hybrid DFT (HSE06) run on Mo₂GaC MAX phase, Cl-on-C substitution, 1-in-8 replacement finished: mean density of states in a window of roughly ±0.4 eV centred on EF = 0.378 states/eV per atom
r2SCAN+SOC run on Zr₃GeSi (#12), Sb-on-Si substitution, 1-in-6 replacement finished: mean density of states in a window of roughly ±0.4 eV centred on EF = 0.665 states/eV per atom
DFT (PBEsol) run on cubic BaFeO₃ (#221), Ta-on-Ba substitution, 1-in-8 replacement finished: mean density of states in a window of roughly ±0.4 eV centred on EF = 0.321 states/eV per atom, spin polarization near the Fermi level = -36.57 %, maximum site-projected spin moment = 2.856 Bohr magnetons
v2-sregTM run on Sc₃N₂ (#164), neutral vacant N site, cell size N_atoms = 35 finished: mean density of states in a window of roughly ±0.4 eV centred on EF = 0.472 states/eV per atom
v2-sregTM run on Hf₂NbTe₆, neutral vacant Te site (next to 3 Hf) in a sheet, cell size N_atoms = 27 finished: mean density of states in a window of roughly ±0.4 eV centred on EF = 0.410 states/eV per atom
DFT (r2SCAN) run on CaPt₂In (#194), Cd-on-Ca substitution, 1-in-8 replacement finished: mean density of states in a window of roughly ±0.4 eV centred on EF = 0.375 states/eV per atom
DFT (PBEsol) run on MgAgZn₂ (#139), Au-on-Zn substitution, 1-in-16 replacement finished: mean density of states in a window of roughly ±0.4 eV centred on EF = 0.270 states/eV per atom
r2SCAN-L run on Ca₄PtBiO (#107), Cl-on-O substitution, 1-in-5 replacement finished: mean density of states in a window of roughly ±0.4 eV centred on EF = 0.336 states/eV per atom
OFR2 run on Ca₂Ir₂GeSi (#99) finished: mean density of states in a window of roughly ±0.4 eV centred on EF = 0.473 states/eV per atom
r2SCAN+SOC run on Ta₂NbGaN (#36) finished: mean density of states in a window of roughly ±0.4 eV centred on EF = 0.399 states/eV per atom
DFT (PBEsol) run on Ti₃WRu₄ (#166) finished: mean density of states in a window of roughly ±0.4 eV centred on EF = 1.077 states/eV per atom
DFT (r2SCAN) run on beta-Nb2C (P-31m), Mn substituting for Nb, 1 in 18 finished: mean density of states in a window of roughly ±0.4 eV centred on EF = 0.449 states/eV per atom, spin polarization near the Fermi level = 2.92 %, total spin magnetic moment of the cell = 1.79 Bohr magnetons, maximum site-projected spin moment = 2.872 Bohr magnetons
DFT (PBEsol) run on V₆AuSi (#200), neutral vacant Si site, cell size N_atoms = 32 finished: mean density of states in a window of roughly ±0.4 eV centred on EF = 1.264 states/eV per atom, total spin magnetic moment of the cell = 0.000 Bohr magnetons, maximum site-projected spin moment = 0.000 Bohr magnetons
DFT (r2SCAN) run on PtSnTa₂Se₈ (#156), neutral vacant Se site (site 7 of 8), cell size N_atoms = 36 finished: mean density of states in a window of roughly ±0.4 eV centred on EF = 0.294 states/eV per atom
r2SCAN+SOC run on Hf₃ZrRu₄ (#47), neutral interstitial H atom, cell size N_atoms = 32 finished: mean density of states in a window of roughly ±0.4 eV centred on EF = 0.320 states/eV per atom
DFT-LDA run on NbCoNi₃Ag (#160) finished: mean density of states in a window of roughly ±0.4 eV centred on EF = 0.855 states/eV per atom, VRH shear modulus G = 113.0 GPa, polycrystalline Young's modulus (Hill) = 294.0 GPa, maximum zone-centre vibrational frequency of the computational cell = 419.7 cm-1, E_mix (ref. NbCo₄Ag and NbNi₄Ag, both F4̄3m) = 5.172 meV atom⁻¹, Poisson's ratio νH in the Hill approximation = 0.301
SCAN+rVV10 run on Cs₂WOBr₂Cl₃ (#42) (remark: doubtful: the average over energy may be far from the value at the Fermi level itself, and can even change the other way) finished: mean density of states in a window of roughly ±0.4 eV centred on EF = 0.287 states/eV per atom
DFT (PBEsol) run on Zr4AuGa (P4/mcc) finished: mean density of states in a window of roughly ±0.4 eV centred on EF = 1.177 states/eV per atom, VRH shear modulus G = 38.29 GPa, polycrystalline Young's modulus (Hill) = 104.2 GPa, C11 = 167.3 GPa, C12 = 113.3 GPa, C13 = 94.65 GPa
mBEEF run on LaAl₂Si₂ (#69) finished: mean density of states in a window of roughly ±0.4 eV centred on EF = 0.522 states/eV per atom
DFT (PBEsol) run on Mn₃Pd₄Zn (#139), In-on-Zn substitution, 1-in-4 replacement finished: mean density of states in a window of roughly ±0.4 eV centred on EF = 0.387 states/eV per atom, spin polarization near the Fermi level = 4.05 %, total spin magnetic moment of the cell = 0.467 Bohr magnetons, maximum site-projected spin moment = 3.905 Bohr magnetons
HISS run on La₄BiAsSe₂ (#10), neutral La self-interstitial, cell size N_atoms = 32 finished: mean density of states in a window of roughly ±0.4 eV centred on EF = 0.358 states/eV per atom
BLYP run on D019 WIr3 (P63/mmc), In substituting for W, 1 in 6 finished: mean density of states in a window of roughly ±0.4 eV centred on EF = 0.490 states/eV per atom
hybrid DFT (HSE06) run on HfTa4C5 (I4/m) finished: mean density of states in a window of roughly ±0.4 eV centred on EF = 0.243 states/eV per atom
HSEsol run on ZrNbGe₂Sb₂ (#99), neutral Nb antisite on the Zr site, cell size N_atoms = 24 finished: mean density of states in a window of roughly ±0.4 eV centred on EF = 0.244 states/eV per atom